Computed values

Within PBEsol, TaFe (space group Pm-3m) is found to have a density of states within about 0.2 eV of the Fermi energy of 0.773 states/eV per atom, a mean Fermi velocity ⟨vF⟩ of 4.551 10⁵ m/s, a degree of spin polarisation around EF of 67.10 %, a largest atomic spin magnetic moment of 1.066 Bohr magnetons, a magnetocrystalline anisotropy energy (positive for an easy axis) of 0.000 meV per atom and a magnetocrystalline anisotropy energy density (positive for an easy axis) of 0.000 MJ/m³.
Within HSE06, Ge substituting for As (next to 3 Pd and 6 Y) in PdYAs (space group P31m) (1 in 9) is found to have a calculated energy separation between the highest filled and lowest empty states of 0.000 eV.